First-principles data

Fe$_5$Pt$_3$Ni$_2$ in P4/mmm, tetragonal by rSCAN -> total magnetic moment per atom 1.7 μB per atom